DFT results

We ran DFT-HSE06 on Cd₅ZnSSe₅ in P3m1, #156 ((0001) biaxial strain, ε = -1%) and found that its strain normal to the (0001) plane is 0.815 %.
We ran r²SCAN-L on WAlO4 in Cmmm (+1.5% uniaxial strain along [010], other dimensions held) and found that its density of states within about 0.2 eV of the Fermi level is 0.181 states/eV per atom.